Calculations on orthorhombic Cu2NiSc3 (space group No. 65) with r2SCAN meta-GGA yield a formation energy of -0.4 eV atom⁻¹.
With r2SCAN meta-GGA, we obtain for hexagonal Sn4GaZnCo6 (space group No. 191) (using the Co6ZnGaGe4 cell parameters) a net magnetic moment μ of 0.2 Bohr magnetons per atom.